First-principles data

| Crystal | Case | Method | Remark | Molecular ΔE_ads (negative for binding) [eV] |
|---|---|---|---|---|
| bare W(110) surface | trichloro(cyclopentadienyl)hafnium adsorbed on a full inhibitor layer of acetylacetone (enol) (bound by Hacac → C5H7O2* + ½ H2; 2.7 per nm²), supercell area of 1.48 nm² | optB88-vdW//r²SCAN+rVV10 | not checked against measurements | -0.67 |
| TiN(111) covered by a complete O layer continuing the N sublattice, with H on one third of the O atoms | trichloro(cyclopentadienyl)hafnium adsorbed, supercell area of 0.93 nm² | r²SCAN+rVV10 | not checked against measurements | -0.92 |
| OH-terminated amorphous SiO₂ (4.1 OH nm⁻²) | MoO2Cl2 adsorbed on a full inhibitor layer of trimethoxy(phenyl)silane (bound by SiPh(OMe)3 + H* → SiC8H11O2* + CH4O; 2.1 per nm²), supercell area of 1.45 nm² | HSE06-D3(BJ)//r²SCAN+rVV10 | not checked against measurements; one patch of a glass that a learned potential made; the slab has a lower form | -0.67 |
| amorphous Al2O3 with 7.2 OH per nm² | (dimethylamino)trimethylsilane adsorbed, 1.11 nm² cell | r²SCAN+rVV10 | not checked against measurements; one patch of a glass that a learned potential made; the slab has a lower form | -1.18 |
| bare Ru(0001) surface | bis(cyclopentadienyl)dimethylhafnium adsorbed, supercell area of 1.01 nm² | RPBE//r²SCAN+rVV10 | not checked against measurements | 0.33 |
| bare Mo(110) surface | MoCl5 adsorbed on a full inhibitor layer of thiophene (bound by thiophene → C4H4S*; 2.6 per nm²), less one molecule per cell,, supercell area of 1.54 nm² | r²SCAN+rVV10 | not checked against measurements | -4.36 |
| amorphous Si3N4 with 4.3 NH2 and 4.3 NH per nm² | MoO2Cl2 adsorbed on a full inhibitor layer of 1,2-ethanedithiol (bound by ethanedithiol + NH2* → C2H5S2* + NH3; 3.4 per nm²), less one molecule per cell,, 1.16 nm² cell | r²SCAN+rVV10 | not checked against measurements; one patch of a glass that a learned potential made; the reference layer relaxed to a lower form; the slab has a lower form | -0.84 |
| bare Cu(111) | hydridodimethylaluminium adsorbed, 0.88 nm² cell | RPBE//r²SCAN+rVV10 | not checked against measurements | -0.57 |
| amorphous HfO2 with 6.7 OH per nm² | HfCl4 adsorbed on a full inhibitor layer of aniline (bound by aniline + OH* → C6H6N* + H2O; 4.2 per nm²), 1.19 nm² cell | HSE06-D3(BJ)//r²SCAN+rVV10 | not checked against measurements; one patch of a glass that a learned potential made | -0.68 |
| hydroxylated m-ZrO₂(1̄11), bridging OH coverage 4.5 nm⁻² | tetrakis(dimethylamido)hafnium adsorbed on a full inhibitor layer of ethanol (bound by EtOH + OH* → C2H5O* + H2O; 4.5 per nm²), supercell area of 1.33 nm² | r²SCAN+rVV10 | not checked against measurements | -0.65 |